Calculated properties

Task: estimate the r2SCAN result for Sr6PdAu (R-3) (remark: metallic, and in good metals electrons carry most of the heat).
Answer: B/G 1.81, longitudinal speed of sound 2.85 km s⁻¹, S-wave velocity V_S 1.61 km s⁻¹, average sound speed v_avg 1.79 km s⁻¹, Debye temperature 150 K and κ_ph,min 0.27 W/m-K

Task: estimate the r2SCAN result for the Rh-Pt compound Rh6Pt (C2/m, No. 12) (remark: metallic, and in good metals electrons carry most of the heat).
Answer: B/G 1.84, longitudinal speed of sound 5.93 km s⁻¹, S-wave velocity V_S 3.33 km s⁻¹, average sound speed v_avg 3.70 km s⁻¹, Debye temperature 458 K and κ_ph,min 1.2 W/m-K

Q: What does r2SCAN give for the strontium calcium palladium silicide SrCaPdSi3 (Fmmm, No. 69) (remark: metallic, and in good metals electrons carry most of the heat)?
A: The B/G is 1.64, the longitudinal speed of sound is 5.73 km s⁻¹, the S-wave velocity V_S is 3.32 km s⁻¹, the average sound speed v_avg is 3.69 km s⁻¹, the Debye temperature is 391 K and the κ_ph,min is 0.88 W/m-K.

Q: What does r2SCAN give for the Ta-Nb-Mo compound Ta2Nb4Mo (P-1, No. 2) (remark: metallic, and in good metals electrons carry most of the heat)?
A: The B/G is 4.99, the longitudinal speed of sound is 4.68 km s⁻¹, the S-wave velocity V_S is 1.86 km s⁻¹, the average sound speed v_avg is 2.11 km s⁻¹, the Debye temperature is 241 K and the κ_ph,min is 0.69 W/m-K.